{"compound": "β-gallia", "system": "+4.5% biaxial strain parallel to (001)", "method": "PBE0@PBE", "calculated band-gap energy [eV]": 3.9, "expt.": "unstrained Ga2O3 (β, C2/m): band gap 4.8 eV (298 K)"}
{"compound": "beta-tin(II) selenide", "method": "DFT (LDA)", "formation energy from the elements [eV/atom]": -0.5, "expt.": "formation enthalpy -94.5 kJ/mol (β, 298 K)"}
{"compound": "Ba2TiPbO6", "space_group": "Fm-3m", "method": "SevenNet-l3i5 (machine-learned potential)", "mean atomic volume [A^3/atom]": 15}
{"compound": "CaMg2Bi2", "space_group": "P-3m1", "system": "uniaxial strain ε = -1% along [1-100]", "method": "DFT-PBEsol", "E(ε) − E(0) [meV/atom]": 0.587, "tension-positive uniaxial stress [GPa]": -0.587}
{"compound": "In2CO", "space_group": "P4/mmm", "method": "MACE-MPA-0 (machine-learned potential)", "mean atomic volume [A^3/atom]": 14}
{"compound": "Pd2Ru2GeSi", "space_group": "P-6m2", "method": "DFT-PBEsol", "calculated band-gap energy [eV]": 0.0}
{"compound": "Cu3VSe2S2", "space_group": "Cmm2", "system": "+2.4% biaxial strain parallel to (010)", "method": "DFT-r2SCAN", "calculated band-gap energy [eV]": 1.0}
{"compound": "La2Ni5Ga5", "space_group": "Amm2", "method": "DFT-PBE", "formation energy from the elements [eV/atom]": -0.5}